DFT-PBEsol gives rhombohedral KRhSe2 in R-3m (+2% uniaxial strain along [0001]) a mean electron effective mass of 0.28 electron masses.

DFT (r2SCAN) predicts that monoclinic Sr2Cu2SnSe5 in C2/m has a formation energy of -1.10 eV per atom.

DFT-PBEsol gives cubic MnGa4 in Im-3m (-1% biaxial strain in the (110) plane) (remark: not the ground state) an energy relative to the unstrained cell of 2.485 meV/atom and a mean in-plane stress, positive in tension of -2.372 GPa.

r2SCAN+D3(BJ) gives NbMoWSSe5 in Cm (+3.6% biaxial strain in the (001) plane, other dimensions held) a mean distance to the nearest neighbour of 2.519 Å, a shortest distance from Se to its first shell of neighbours of 2.555 Å and a longest distance from Se to its first shell of neighbours of 2.630 Å.

PBEsol+D3 gives hexagonal Ba2AuCuP2 in P-6m2 (at 6 GPa) a volume of 21.7 Å³ per atom.

PBEsol+SOC gives trigonal Rb2CuVCl6 in P-3m1 a net magnetic moment of 0.20 μB per atom.

rev-vdW-DF2 gives orthorhombic Ta3MoSe6Te2 in Pmm2 a formation energy of -0.62 eV per atom.

M06-SX predicts that monoclinic SrO2 in C2/c (+2.25% shear strain between [010] and [001]) has a computed smallest direct gap of 5.948 eV.

HSE12s gives trigonal Hf2Pt2S3Se5 in P3m1 (at 4 GPa) (remark: doubtful: the gap is so narrow that the bands may be crossed or inverted) a computed band gap of 0.12 eV.

TASK gives monoclinic CoPtBr6 in C2/m (spins alternating (010) planes) a largest spin moment on one atom of 2.644 μB.

rev-vdW-DF2 gives monoclinic TiReSe2Te2 in C2/m a volume of 23.2 Å³ per atom.

SevenNet-l3i5 (machine-learned potential) gives hexagonal Ni7Ge3Si in P-6m2 a volume of 12.2 Å³ per atom.